DFT results

Within HSE06, a (010) thin film of Sc7Rh2Se2 (around 14 Å in thickness, indices relative to the ordered structure's axes) (remark: doubtful: this k-mesh is coarse for a metal) is found to have a work function of 3.60 eV. A (101) thin film of BaMg (t ≈ 12 Å, outermost Ba atoms replaced with Sr) was studied in HSE06, where its work function equals 2.71 eV.